Computed values

crystal; space group; system; theory; remark; result
monoclinic HfO2; P21/c; interstitial B, charge 0, spin 1/2, about C1 symmetry, nucleus: O with 1 B at 1.48 Å and 3 Hf at 2.10 to 2.21 Å, 1.48 Å from the atom with the most spin; PBEsol on HSE06 geometries; this charge is never the stable one; "¹⁷O isotropic hyperfine coupling constant -8.10 MHz; anisotropic ¹⁷O hyperfine coupling constant b (A∥ = a + 2b) -5.96 MHz; CQ(¹⁷O) -2.89 MHz; ∫(ρ↑ − ρ↓) dV over the atom's Voronoi cell 0.051 electrons"
α-quartz SiO₂; -; H-Ge pair (Hᵢ–Ge(Si)), charge 0, spin 1/2, about C1 symmetry, nucleus: O with 1 Si at 1.62 Å and 1 Ge at 1.76 Å, 1.76 Å from the atom with the most spin; HSE06; this charge is never the stable one; "¹⁷O isotropic hyperfine coupling constant -52.8 MHz; anisotropic ¹⁷O hyperfine coupling constant b (A∥ = a + 2b) -21.3 MHz; CQ(¹⁷O) -5.55 MHz; η 0.66; ∫(ρ↑ − ρ↓) dV over the atom's Voronoi cell 0.119 electrons; Ns↑ − Ns↓ in the atom's PAW sphere 0.007 electrons"